1. the reaction Al(C2H5)2* → Al(C2H5)* + C2H5* on Al/Rh-terminated RhAl(110): optB88-vdW//rev-vdW-DF2 (remark: the same calculation in rev-vdW-DF2 missed its lab check) activation barrier from the adsorbed reactant 0.16 eV
2. bond scission of adsorbed CH3C(O)NCH2 that gives CH3C(O)NCH* and H* on ruthenium (0001): RPBE//rev-vdW-DF2 activation barrier from the adsorbed reactant 0.55 eV, energy of the transition state relative to the gas-phase reactant -0.99 eV
3. hydrogen loss from adsorbed Si2H6 (Si2H6* → SiH3SiH2* + H*) on the Si/Ti-terminated C54-TiSi2(131) slab with bulk axes a < b < c: optB88-vdW//rev-vdW-DF2 (remark: the same calculation in rev-vdW-DF2 missed its lab check) activation barrier from the adsorbed reactant 0.04 eV, energy of the transition state relative to the gas-phase reactant -1.56 eV
4. the reaction I2* → 2 I* on Si-terminated CoSi2(111): rev-vdW-DF2 (remark: this method missed its lab check; the path may rise further; only an estimate, as no saddle converged) activation barrier from the adsorbed reactant 0.01 eV, energy of the transition state relative to the gas-phase reactant -1.11 eV